Calculated properties

compound; space group; functional; dimensionless e-ph coupling constant
tetragonal ThSbAs; I4/mmm; linear response in PBEsol; 0.23
cubic In3Mg; Pm-3m; linear response in PBEsol; 0.57
tetragonal PtBiBr; P4/nmm; linear response in PBEsol; 0.62
tetragonal PdSrSi3; I4mm; linear response in PBEsol; 0.48